| compound | space group | method | remark | formation energy [eV per atom] |
|---|---|---|---|---|
| Ba3FeV2O9 | P63/mmc | PBE+U | - | -2.76 |
| Ag-Au-Ni-In compound AgAuNi2In8 | P422 | GGA-PBE | doubtful: it includes the strain energy of another functional's geometry | -0.02 |